VRuRhGa [F-43m, No. 216] by r2SCAN → bare intraband plasma frequency ħω_p 2.10 eV, lowest plasmon excitation energy 15.39 eV, solar absorptivity of the opaque material 44 %, T_lum (film thickness 10 nm) 14 %, absorptive part ε2 of the interband dielectric function averaged from 800 to 2500 nm 28